{"formula": "Zr3Pd2In", "sg": "P4/mmm", "case": "neutral Pd vacancy, 24-atom cell, from the pure elements", "xc": "AM05", "remark": "doubtful: it includes the strain energy of another functional's geometry", "formation enthalpy [eV]": 2.69}
{"formula": "tetragonal Ir3PtAl4 (1 1 0) surface", "sg": "P4/mmm, #123", "case": "6.2 Å thick film", "xc": "r²SCAN+SOC", "vacuum work function [eV]": 5.02}